Computed values

rev-vdW-DF2//r²SCAN+rVV10 run on methyl-functionalized amorphous SiO2 (model of SiOCH) with 2.8 Si-CH3/nm² and 1.4 OH/nm², reaction [C8H17O3P]H* + Ru(EtCp)2 → [C8H17O3P]Ru(EtCp)* + EtCpH (Ru(EtCp)2 = bis(ethylcyclopentadienyl)ruthenium) at a full inhibitor layer of octylphosphonic acid (bound by OctPO3H2 + OH* → PC8H18O3* + H2O; 0.7 per nm²), 1.45 nm² surface unit cell (remark: not checked against measurements; one patch of a glass that a learned potential made; the slab may have a lower form) finished: reaction energy to the adsorbed products, relative to the separated reactants = 0.18 eV
RPBE//r²SCAN+rVV10 run on ZrF4 (β polymorph), (100) surface, reaction Zr* + 4 F* + SiH4(g) → Zr vacancy + ZrHF3(g) + SiH3F(g) at a top Zr atom (originally bonded to 6 F), surface unit cell of 1.54 nm² (remark: r2SCAN+rVV10 missed its lab check on which materials etch) finished: overall ΔE per removed atom = 1.78 eV